crystal  symmetry  functional  mean distance d_avg of the 6 nearest atoms from the Cu site [Å]
monoclinic CuGeF4  C2/c  PBEsol  2.069
monoclinic CuTa6C3S6  C2/m  PBEsol  2.424
monoclinic Bi2CuLiSe4  P2/m  r2SCAN  2.727